hexagonal Zr$_4$GaC$_2$P (P$\bar{6}$m2), hafnium replacing zirconium (site 2 of 2), doped with 6.25% hafnium
functional: mBEEF
average DOS within approximately ±0.4 eV of the Fermi level: 0.359 states/eV per atom